* MnO [P4/nmm]: r²SCAN formation energy -1.7 eV atom⁻¹; vs expt.: MnO (Fm-3m): formation enthalpy -403.8 kJ/mol (298 K)
* cryolite-type Cl₆GdNa₃: GGA-PBE formation energy -2.0 eV atom⁻¹